Simulation summary

When an interstitial cobalt atom in GaP (with the pure elements as reservoirs) is calculated with rev-vdW-DF2 with HSE06 band edges (remark: a lower state may be missing; not checked against measurements), the formation energy ΔE_f with the Fermi level at the center of the bandgap is 2.30 eV and the defect charge state q (E_F at midgap) is 0.00 e.
When the reaction O-H* + Ru(EtCp)2 → O-Ru(EtCp)* + EtCpH (Ru(EtCp)2 = bis(ethylcyclopentadienyl)ruthenium) on 4H-SiC(0001) surface with one OH group bonded to each topmost Si (0.98 nm² cell, gas at 10 Pa) is calculated with transition-state theory on rev-vdW-DF2//r²SCAN+rVV10 (remark: this method missed its lab check on sticking probabilities; a higher saddle may lie on the way; crowded by its periodic images; on the hexagonally stacked one of this polytype's two terraces; the saddle covers only part of the step), the log10 of the site-normalized net reaction rate in s⁻¹ at 150 °C, with competing channels neglected is -27.8, the log10 of the site-normalized net reaction rate in s⁻¹ at 250 °C, with competing channels neglected is -22.9, the log10 of the site-normalized net reaction rate in s⁻¹ at 350 °C, with competing channels neglected is -19.6 and the log10 of the site-normalized net reaction rate in s⁻¹ at 450 °C, with competing channels neglected is -17.1.